Simulation summary

- MoWSe4, 2D sheet: PET-OMat-S (machine-learned potential) wavenumber of the lowest-lying optical phonon at the Brillouin zone centre (negative if imaginary) 98.99 1/cm
- tetragonal ZrHfO4 (I4_1/a), (001) in-plane biaxial strain of +1.5%: DFT (PBEsol) out-of-plane strain ε_⊥ for the (001) orientation -0.575 %